{"formula": "LaHfFe2", "sg": "P21/m", "xc": "r2SCAN", "atomic volume [Å3/atom]": 20.0}
{"formula": "As3F", "sg": "P-3", "case": "(0001) surface", "xc": "r2SCAN+rVV10", "surface energy γ [J/m²]": 0.13}
{"formula": "Ca2Mn2C3 (calcium manganese carbide)", "sg": "No. 12", "xc": "r2SCAN", "formation energy [eV atom⁻¹]": -0.09}
{"formula": "TiSbTe4", "sg": "No. 1", "xc": "r2SCAN+rVV10", "density [g/cm³]": 6.04, "decomposition energy ΔEd (compound minus competing phases) [meV atom⁻¹]": 13, "cohesive energy per atom [eV atom⁻¹]": 3.41, "D(EF) [per eV per atom]": 0.21}
{"formula": "YSbSe4", "sg": "Pnma", "xc": "r2SCAN+rVV10", "calculated E_gap [eV]": 1.45}
{"formula": "Nb8Si (niobium silicide)", "sg": "No. 63", "xc": "r2SCAN", "magnetic moment [Bohr magnetons per atom]": 0.00}
{"formula": "Fe11O16", "sg": "R-3m", "xc": "r2SCAN+U", "magnetic moment [Bohr magnetons per atom]": 0.52}
{"formula": "LaAlSi2 (lanthanum aluminum silicide)", "sg": "No. 164", "xc": "r2SCAN", "density [g/cm³]": 4.24, "decomposition energy ΔEd (compound minus competing phases) [meV atom⁻¹]": -5, "cohesive energy per atom [eV atom⁻¹]": 4.78, "D(EF) [per eV per atom]": 0.29}
{"formula": "Al4SiC4", "sg": "No. 62", "xc": "r2SCAN", "density [g/cm³]": 3.04, "cohesive energy per atom [eV atom⁻¹]": 5.70, "experiment": "Al4SiC4 (hexagonal, P63mc): density 3.03 g/cm³"}
{"formula": "GdCu2O4 (gadolinium copper oxide)", "sg": "No. 15", "xc": "r2SCAN+U", "calculated direct gap Eg^dir [eV]": 0.72}
{"formula": "BeWO4", "sg": "I41/amd", "xc": "r2SCAN", "density [g/cm³]": 7.91, "decomposition energy ΔEd (compound minus competing phases) [meV atom⁻¹]": 97, "cohesive energy per atom [eV atom⁻¹]": 6.29}
{"formula": "V2NiSn6", "sg": "I4/mcm", "case": "double counting: fixed, bands: pbesol, kelvin: 600", "xc": "PBEsol+DMFT at 600 K with a fixed double counting, paramagnetic", "paramagnetic DMFT band gap [eV]": 0.0, "DFT+DMFT mass enhancement factor": 1.85, "coefficient of the T-linear electronic heat capacity per formula unit in DMFT [mJ/(mol K²)]": 36.8, "largest screened local moment along one axis from paramagnetic DMFT [μ_B]": 1.17, "max. local √⟨m_z²⟩ (DMFT) [μ_B]": 2.25}